Within HSE06 hybrid DFT, a neutral C vacancy (next to 2 Fe) in Y2FeC2 [C2/m] (30-atom cell, from the pure elements) (remark: doubtful: it includes the strain energy of another functional's geometry) is found to have an energy of formation of 0.43 eV.
A neutral vacancy on the Te sublattice (site 1 of 4) in Sn2Ge3SeTe4 [No. 8] (30-atom supercell, elemental reference states) was studied in rVV10, where its energy of formation equals 2.45 eV.